Calculated properties

Within transition-state theory on ωB97M-V//r2SCAN+rVV10, the reaction [C5H9O2]* + Ru(tmm)(CO)3 → [C5H9O2]Ru(tmm)(CO)2* + CO (Ru(tmm)(CO)3 = tricarbonyl(trimethylenemethane)ruthenium) at a full inhibitor layer of pivalic acid (bound by tBuCOOH + OH* → C5H9O2* + H2O; 2.8 per nm²), less one molecule per cell, on amorphous SiO2 surface with an OH density of 4.1 nm⁻² (1.45 nm² slab cell, gas phase at 10 Pa) (remark: not checked against measurements; an unconfirmed saddle; one patch of a glass that a learned potential made; the slab has a lower form; with estimated vibrations) is found to have an Arrhenius activation energy referenced to the adsorbed state at 250 °C of 1.60 eV, a log10 of the surface reaction rate constant relative to the adsorbed state, k in s⁻¹, T = 250 °C of -2.5, a log10(k_−1/s⁻¹) for the reverse step at 250 °C of 10.1 and a log10 of the reaction probability per surface collision at 250 °C of -13.9. Within r²SCAN, Ru solutes at the symmetric Σ11 (113)[1-10] tilt boundary in fcc Ir (substitutional at Ir site, 8.16 solute atoms/nm²) (remark: the solute's site lies off the boundary plane) is found to have a nearest-neighbour Ru–Ir spacing (minimum) of 2.65 angstrom, a minimum Ru-Ru distance of 2.72 angstrom, a Bader charge of the Ru solute of 0.32 e and a dilation normal to the GB plane relative to the clean GB of -0.03 angstrom. Within r2SCAN ΔSCF on HSE06 geometries, a Si atom (bonded to 1 H at 1.48 Å, 1 O at 1.75 Å and 2 Si at 2.29 to 2.33 Å; bonded to the added H; 1.8 Å into the Si from the interface) at a regular Si-Si bond with added H (charge +1; 1.1 Å into the Si from the interface) in a stack of SiO2 film on the Si(001) substrate in model 3 (remark: atoms' shifts narrowly missed their lab check; one small model of the interface; the named bond stays whole, and another breaks; the frozen core made Si's shifts 12% too large in test molecules) is found to have an E_B(Si 2p, with defect) − E_B(Si 2p, same atom without defect) of 0.87 eV. Within PBE0-D3(BJ)//ωB97X-D3(BJ), gaseous MoEtCl⁻ (sextet, rearranged, anion of: chloro(ethyl)molybdenum) is found to have a change in electronic energy from sextet to quartet of 0.51 eV. Within r2SCAN+rVV10, Al(tBu)3 adsorbed on hydroxylated α-Al2O3(0001), with 15.3 bridging OH per nm² (molecularly adsorbed at 0.73 per nm²) (remark: a bond of the surface opens) is found to have a shortest bond length between an Al atom of the adsorbate and an O atom of the surface of 1.98 angstrom and a maximum change in Al–C bond length upon adsorption of 0.067 angstrom. Within PBEsol on rescaled r2SCAN geometries, a free-standing (0001) slab, 1.75 nm thick, of MoP in P-6m2, no. 187 (11 atomic layers thick, Mo-terminated top and bottom, top side covered with 5.5 ordered O adatoms per nm², current in the [11-20] direction at 300 K) (remark: not checked against measurements) is found to have a ballistic conductance per unit width of 11.9 G₀/nm, an area-normalized ballistic conductance of 0.529 ×10¹⁵ S/m², a ballistic conductance per unit area normalised by its bulk value of 0.842, a conductivity relative to bulk at the same constant relaxation time of 0.518 and a ballistic conductance normalized to the clean-film value in the same crystallographic direction of 0.848. Within RPBE//rev-vdW-DF2, the reaction Ta(N(CH3)2)3(NH2)* → Ta(N(CH3)2)2(NH2)* + N(CH3)2* on N-terminated ε-TaN(10-11) is found to have a forward barrier E_a,fwd, referenced to the adsorbed reactant of 0.38 eV. the (21-30) 180° domain wall in wurtzite ZnO (IDB* model, kink interval 2½ cells, step mechanism: kink motion, biaxial strain (in the plane perpendicular to the polarization axis): -3%) was studied in LDA on r2SCAN+rVV10 geometries (remark: not checked against measurements), where its E_DW equals 258.4 mJ/m² and its domain-wall motion barrier per unit wall area equals 144.5 mJ/m². Within r2SCAN-D4//PBE0-D3(BJ), the gas-phase reaction GaCl2(NHMe) → GaHCl2 + HN=CH2 (remark: not checked against measurements) is found to have a ΔH_rxn at 298 K of 147.8 kJ/mol. the reaction MoN(CO)3* → MoN(CO)2* + CO* on Mo/N-terminated β-Mo2N(001) was studied in rev-vdW-DF2 (remark: this method missed its lab check; no saddle, and the path may rise further), where its E_max(proposed path) − E(adsorbed reactant) equals 0.39 eV. Within r2SCAN+rVV10, a Si atom (bonded to 3 C and Cl) of intact adsorbed SiMe3Cl on RuAl(110) (clean surface) (coverage 1.00 × 10¹⁴ cm⁻²) (remark: at best metastable, as a reacted form is lower) is found to have a minimum Si–C bond length of 1.85 angstrom, a longest Si–C bond length of 1.86 angstrom, a bond distance R(Si–Cl) of 2.12 angstrom and a vertical offset Δz from the highest non-H atom of the pre-adsorption surface of 3.9 angstrom. an O vacancy near the interface of amorphous Al2O3 on amorphous InGa3Zn2O8 (0.3 Å into the amorphous InGa3Zn2O8 from interface 1, at a site bonded to 1 Al + 1 Ga + 1 Zn) was studied in HISS (remark: one site in one model; the glass itself may hold the carrier; includes a wider rearrangement of the stack; not converged with the cell's size; a lower structure may be missing; the same calculation in HSE06 missed its lab check), where its (+2/0) charge transition level above the VBM of amorphous InGa3Zn2O8 equals 3.56 eV. Within PBEsol ΔSCF on r2SCAN geometries, the vacancy-hydrogen pair (V(O)–H(i)) in bixbyite In2O3 (charge +1, atom: In with 5 O at 2.10 to 2.18 Å, 2.4 Å from the defect) (remark: such values missed their lab check, which had only other elements; the H fills the vacancy) is found to have a ΔE_B(In 3d) relative to the same site in the perfect lattice of 0.59 eV and an In 3d core-level shift with respect to the site-averaged pristine bulk value of 0.60 eV. Within B2GP-PLYP-D3(BJ)//ωB97X-D3(BJ), the gas-phase dissociative ionization e⁻ + SiEtCl → SiEt + Cl⁺ + 2 e⁻ (remark: not checked against measurements) is found to have a minimum energy thermochemically required for the reaction at 0 K of 17.37 eV. Within r²SCAN, the •Ge≡Ge3 defect near the GeO2/Ge(001) interface (0.9 Å into the Ge from interface 1, total charge +1, reaction: Ge-H + H on an anion → bare Ge + H2) (remark: one path at one site in one model; the end is hardly a minimum; a lower spin state wasn't relaxed; only H's modes are counted; not checked against measurements) is found to have a ΔZPE of the forward barrier for H of -0.143 eV, a ΔZPE of the forward barrier for D of -0.101 eV, a ΔZPE‡_rev (H) of -0.010 eV, a zero-point vibrational energy correction to the reverse activation barrier, deuterium isotope of -0.007 eV, a zero-point energy correction to the reaction energy, with hydrogen of -0.132 eV and a ΔE_ZPE (reaction, D) of -0.094 eV. the aqueous cleavage of the Si-O bond of Si(OSiH3)3-OH (a cluster model of SiO2) by two HF (3 further explicit waters, etchant at 1 mol/L, its parts already together, associative path) was studied in PBE0-D3(BJ)/SMD//B3LYP-D4 (remark: this method missed its lab check), where its ΔG of the product complex vs. separated reactants (25 °C) equals 17.2 kJ/mol. Within HSE06 on r2SCAN geometries, Ge-doped ZnO (P63mc, 2.08% of Zn sites substituted, 8.8×10²⁰ cm⁻³) (periodically repeated neutral dopants, lattice constants fixed at the undoped r2SCAN values, no SOC) (remark: this method missed its lab check) is found to have a calculated energy gap change due to doping, between the band edges of host character of -0.276 eV. Within r2SCAN+rVV10//rev-vdW-DF2, CH3C(CH)C(CH)CH3* + O* → CH3C(C)C(CH)CH3* + OH* on Ru(10-11) (remark: the same calculation in rev-vdW-DF2 missed its lab check) is found to have an E_TS − E_IS, with the reactants adsorbed separately as the initial state of 1.38 eV. Within HSE06 ΔSCF on r2SCAN+rVV10 geometries, an Al atom (bonded to O and 2 C, and to 2 O of the surface) of intact adsorbed AlMe2(OiPr) on hydroxyl-covered monoclinic HfO2(-111) with OH densities of 2.3 nm⁻² (terminal) and 2.3 nm⁻² (bridging) (coverage 0.76 × 10¹⁴ cm⁻²) (remark: not checked against measurements) is found to have an Al 2p3/2 core-level shift relative to Al bonded to O and 2 C in gas-phase AlMe2(OiPr) of -1.18 eV. Within binary-encounter-Bethe (BEB) theory on Hartree-Fock orbitals with an ωB97M-V threshold, gaseous BCl(NMe2)2 (name: chlorobis(dimethylamino)borane) (remark: not checked against measurements) is found to have a maximum total electron-impact ionization cross section of 19.9 Å² and an electron energy E_max at peak ionization cross section of 76 eV. Within rev-vdW-DF2, the reaction 27 Mo(s) + MoH2(EtCp)2(g) → 14 Mo2C(s) + 10 H2(g) (remark: this method missed its lab check, putting depositions too far uphill) is found to have a ΔE_elec of reaction of -7.38 eV, a ΔG at 200 °C with each gas at 1 bar of -14.75 eV, a ΔG at 300 °C with each gas at 1 bar of -15.79 eV and a ΔG at 400 °C with each gas at 1 bar of -16.87 eV. Ca3AuN in Pm-3m, no. 221 (r2SCAN-relaxed structure) was studied in r2SCAN + SOC + Boltzmann transport with a constant mean free path (remark: not checked against measurements), where its three-axis average of the transverse orbital MR at a field-mean free path product of 100 T nm equals 0.61 %, its three-axis average of the transverse orbital MR at a field-mean free path product of 1000 T nm equals 29 %, its longitudinal orbital MR (three-axis average, field × mean free path = 100 T nm) equals 0.046 % and its longitudinal orbital MR (three-axis average, field × mean free path = 1000 T nm) equals 1.7 %. the aqueous oxidation of the Si-Si bond of Si(SiH3)F2-SiH3 (a cluster model of silicon) by H2O2 with F⁻ (3 further explicit waters, etchant at 1 mol/L, its parts already together, multistep oxidation) was studied in r2SCAN-D4/SMD//B3LYP-D4 (remark: this method missed its lab check), where its Gibbs free energy barrier at 25 °C (largest rise from the reactants or any preceding minimum, including off-path minima) equals 21.6 kJ/mol and its common logarithm of the transition-state theory (TST) rate per bond per second with 1 molar pre-associated etchant at 25 °C equals 9.0. Within rev-vdW-DF2//r2SCAN+rVV10, the reaction HfI4 → HfI3* + I* at a full inhibitor layer of acetic acid (bound by AcOH → C2H3O2* + ½ H2; 6.7 per nm²), less one molecule per cell, on bare Cu(111) (1.48 nm² cell) (remark: not checked against measurements; the inhibitors move aside, over an unknown barrier) is found to have a reaction energy to the adsorbed products, relative to the separated reactants of -2.31 eV. CsCl-type LuPd (r2SCAN-relaxed structure) was studied in r2SCAN + SOC + Boltzmann transport with a constant mean free path (remark: not checked against measurements), where its three-axis average of the transverse orbital MR at a field-mean free path product of 100 T nm equals 0.36 %, its three-axis average of the transverse orbital MR at a field-mean free path product of 1000 T nm equals 14 %, its longitudinal orbital MR (three-axis average, field × mean free path = 100 T nm) equals 0.22 % and its longitudinal orbital MR (three-axis average, field × mean free path = 1000 T nm) equals 8.2 %. Within LDA, wurtzite GaN doped with 8.33% Y on the cation sites ((0001) film, +1% epitaxial strain, one Ga44Y4N48 SQS supercell) (remark: not checked against measurements) is found to have an ε_11^S (static, ⊥ c) of 10.59 and a low-frequency dielectric constant for E ∥ c, clamped cell of 12.06. An O atom (bonded to 2 Ga and 1 Zn; 3.30 Å from the defect) at interstitial H (charge -1; as a hydroxyl; nearest metals Ga at 2.4 Å, Ga at 2.4 Å, In at 2.6 Å, In at 2.6 Å and Ga at 3.0 Å) in amorphous In-Ga-Zn oxide (In:Ga:Zn = 1:3:2) was studied in HSE06 on r2SCAN geometries (remark: such values missed their lab check; a learned potential made the glass; it may ionize in a larger cell; metals trap two of the electrons, and in HSE06 such forms are almost never as stable as charge +1), where its C_Q(¹⁷O) equals 4.18 MHz. Butanethiol adsorbed on bare Co(0001) surface (0.84 nm² slab cell, gas phase at 10 Pa) was studied in transition-state theory on r2SCAN+rVV10, where its common logarithm of the fraction of sites occupied by the intact molecule at equilibrium at 250 °C, disregarding reactions equals 0.0. Within rev-vdW-DF2, solid Gd(C8H17N2)3 (C8H17N2 has SMILES CC[N-]C(C)=NC(C)(C)C) (crystalline molecular solid, P21/c symmetry, primitive-cell Z = 4) (remark: this method missed its lab check on differences between like compounds; this functional's sublimation energies depend on the pseudopotentials) is found to have an electronic sublimation energy (no vibrational corrections) of 155.2 kJ/mol, a heat of sublimation at 298 K (approximated as static energy − 2RT) of 150.2 kJ/mol, an energy required to separate the crystal into isolated molecules frozen at their crystal geometry of 163.2 kJ/mol and a conformational energy change from the in-crystal to the relaxed gas-phase geometry of -8.0 kJ/mol. Within PBE0-D3(BJ), the gas-phase reaction Sb(SiMe3)3 + H2O → Sb(SiMe3)2(OH) + SiHMe3 is found to have an imaginary frequency of the transition state (absolute value) of 1199 cm^-1, a d(O-H) of the breaking bond in the transition state of 1.164 angstrom, a d(Sb-Si) of the breaking bond in the transition state of 3.279 angstrom, an internuclear distance of the partially formed Si-H bond in the activated complex of 1.914 angstrom and an internuclear distance of the partially formed Sb-O bond in the activated complex of 2.228 angstrom. Within r2SCAN on r2SCAN+rVV10 geometries, a free-standing (110) film of 4 cation layers cut from tetragonal (P42/nmc) ZrO2 (indexed on a 3.6 × 3.6 × 5.2 Å cell, with 2 H2O taken up on each face per 26 Å² cell) (remark: the same calculation in r2SCAN+rVV10 missed its lab check; the bare film was held to its symmetry) is found to have a ΔE_ads per H2O vs. the bare slab (exothermic if negative) of -1.944 eV. Interstitial Si in zinc-blende SiGe in F-43m (an ordered alloy, charge +1, spin 1/2, about C1 symmetry, nucleus: Si with 4 Ge at 2.39 to 2.41 Å, 3.29 Å from the atom with the most spin) was studied in PBEsol on HSE06 geometries (remark: this charge is never the stable one; sensitive to the k-mesh), where its Voronoi atomic spin population ρ equals 0.012 electrons.